Computed values

[SevenNet-0 (machine-learned potential)] IrRh2Zn [I-4m2] (remark: without LO-TO splitting): highest-frequency Γ mode without LO–TO splitting = 197 1/cm